Computed values

| formula | symmetry | case | method | remark | result |
|---|---|---|---|---|---|
| rhombohedral MnO3Zr | R-3, no. 148 | - | HSE | - | calculated band gap 4.7 eV |
| orthorhombic silicon(II) sulfide (SiS) | Pnma, no. 62 | - | HSE | - | calculated band gap 0.4 eV |
| orthorhombic In12O28TcV3 | Imm2, no. 44 | - | HSE | - | calculated band gap 1.8 eV |
| orthorhombic Ca3CuPd2 | Pnma, no. 62 | - | r²SCAN | - | volume 24 Å³ per atom |
| Sc3BC3 | C2/m | (010) surface | r²SCAN | - | surface energy 1.2 J/m² |
| Mg7GaV8O16 | P-1 | - | HSE | - | volume 10 Å³ per atom |
| rhombohedral B6GdNi12 | R-3m, no. 166 | - | r²SCAN | - | bulk modulus 213 GPa |
| tetragonal Al4C2SSe | I-4, no. 82 | chromium-for-aluminum substitution (Cr_Al) | the study of a defect (r2SCAN, against HSE06's band edges) | - | defect's formation energy in mid-gap, under the growth that favours it 1.37 eV; defect's formation energy in mid-gap on its cheapest site, under the growth that favours it 1.37 eV |
| CsScP2S7 | C2 | - | HSEsol | - | formation energy -1.0 eV per atom |
| Y2SiTe | I41/amd | (001) surface | r²SCAN | - | surface energy 0.7 J/m² |
| tetragonal GeIn2N4Zn | I-42m, no. 121 | - | r2SCANh | - | calculated band gap 1.4 eV |
| trigonal Be2MgP2 | P-3m1, no. 164 | - | HSE | - | calculated band gap 1.3 eV |
| hexagonal InN2Sc3 | P63/mmc, no. 194 | - | r2SCAN+rVV10 | - | shear modulus 96 GPa; Young's modulus 231 GPa |
| monoclinic disilver carbonate (Ag2CO3) | P21/m, no. 11 | - | r2SCAN+rVV10 | - | bulk modulus 75 GPa |
| monoclinic As24Ga31MoSb8 | Cm, no. 8 | - | r2SCAN+rVV10 | - | net magnetic moment 0.0 μB per atom |
| Bi2NiO6 | P42/mnm | (101) surface | r2SCAN+U | may be polar | surface energy 1.1 J/m² |
| Hf2NiP | P21/m | (10-1) surface | r²SCAN | on (10−1), next to Ni | barrier to splitting adsorbed H2 in r2SCAN 0.01 eV; transition-state energy for splitting H2 in r2SCAN -0.55 eV |
| Ti2Co3Sn | P-3m1 | - | r²SCAN | - | volume 14 Å³ per atom |
| orthorhombic oxygen difluoride (OF2) | Pnma, no. 62 | - | r2SCAN+rVV10 | - | density 2.28 g/cm³; energy above competing phases 82 meV/atom; cohesive energy 1.57 eV/atom |
| monoclinic Ba2BiDyO6 | C2/m, no. 12 | - | HSE | 4f levels left out | calculated band gap 3.7 eV |
| orthorhombic Ba3N4W | Pbca, no. 61 | - | HSE | - | calculated band gap 2.9 eV |
| Ta5Ni | C2/m | (10-1) surface, no spin | r²SCAN | - | surface energy 2.8 J/m² |
| tetragonal Co5Sc4Ti | P4/mmm, no. 123 | - | r²SCAN | - | energy of the cheapest swap of two unlike atoms -0.08 eV |
| chalcopyrite copper aluminium ditelluride | - | zinc-for-aluminum substitution (Zn_Al) | the study of a defect (r2SCAN, against HSE06's band edges) | - | defect's formation energy in mid-gap, under the growth that favours it -0.44 eV |